Computed values

formula  space group  system  theory  remark  result  experimental value
VPd5  Cmmm  (100) surface, 7.7 Å film  DFT-LDA  doubtful: it includes the strain energy of another functional's geometry  surface energy σ 2.40 J/m^2  -
tetragonal Ru2PtGa3  #123  point defect Co_Ru, 1 of 8 replaced  r²SCAN+rVV10  -  DOS near EF (about ±0.4 eV) 0.363 states/eV per atom  -
alpha-NbPd3  -  vanadium substituting for Pd (site 2 of 2), 1 of 27 replaced  r2SCAN meta-GGA  -  DOS near EF (about ±0.4 eV) 0.536 states/eV per atom; spin polarisation near the Fermi level 2.22 %; net μ_spin per cell 3.784 μB; largest local spin magnetic moment μ_spin 2.325 μB  -
cubic ZrV2O7  #205  point defect Fe_Zr, 1 of 4 replaced  r²SCAN+rVV10  -  theoretical maximum gap around the Fermi energy 0.895 eV; theoretical HOMO-LUMO gap 0.000 eV  undoped ZrV2O7 (Pa-3): optical gap 2.05 eV (ceramic, 298 K, UV-vis absorption)
sillimanite (Al2SiO5)  Pnma  Fe substituting for Si, 1 in 4  HSE06 hybrid DFT  -  unit-cell edge length a 7.748 Å; b 5.805 Å; unit cell dimension c 7.525 Å; average nearest-neighbor distance at the 4-coordinate dopant site 1.758 Å; relative change in mean atomic volume 1.810 %  -
rhombohedral ZrSn2Se6  #148  -  HSE06+D3  -  volume per atom 27.0 Å³ per atom  -
tetragonal IrPt2Al3  #139  point defect Ir_Pt× (next to 8 Al and 4 Ir), 24-atom cell, chemical potentials of the pure elements  optB88-vdW  doubtful: it includes the strain energy of another functional's geometry  formation energy -0.03 eV  -
CuAu-I-type PtMn  -  point defect Ru_Mn, 1 of 16 replaced  DFT (PBEsol)  doubtful: the run may have ended in a false, metastable or unconverged electronic or spin state  DOS near EF (about ±0.4 eV) 0.705 states/eV per atom  -
L12 CrPt3 (311)  #221  7.0-Å-thick slab  HSE06 hybrid DFT  -  net spin moment 0.86 μ_B/atom  -
Mn2TiS4  Cm  (010) surface, 8.0 Å film  DFT (PBEsol)  doubtful  work function φ 5.00 eV  -
tetragonal Pt9ZnSn2  #123  -  rev-vdW-DF2  -  DOS near EF (about ±0.4 eV) 0.538 states/eV per atom  -
cubic ZrNbCo4  #216  point defect V_Co×, supercell size: 24 atoms  HSE06 hybrid DFT  -  DOS near EF (about ±0.4 eV) 0.613 states/eV per atom; spin polarisation near the Fermi level 19.52 %; net μ_spin per cell 23.9 μB; largest local spin magnetic moment μ_spin 2.076 μB  -
hexagonal NbAu2 (11-20)  #191  9.2-Å-thick slab  DFT (PBEsol)  -  DOS near EF (about ±0.2 eV) 0.987 states/eV per atom  -
cubic Mn3AuN  #221  point defect C_N, 1 of 8 replaced  r²SCAN+rVV10  not the ground state  energy of substitution 1.51 eV  -
orthorhombic Hf2Co5B4  #69  point defect Au_Co (site 1 of 3), 1 of 15 replaced  rMS-RPBEl  doubtful: it includes the strain energy of another functional's geometry  energy of substitution 2.61 eV  -
trigonal Zr4Sn2CN (11-20)  #164  8.3-Å-thick slab  r2SCAN meta-GGA  -  work function φ 3.44 eV  -